DFT (PBEsol) gives a phosphorus-for-sulfur substitution in Cd4HgSTe4 in R3m (1 out of 4) a computed E_gap (HOMO-LUMO) of 0.000 eV.
hybrid DFT (HSE06) predicts that an antimony-for-selenium substitution (site 2 of 5) in Cd6Zn2Se5Te3 in P3m1 (1 out of 15) has a computed E_gap (HOMO-LUMO) of 0.000 eV.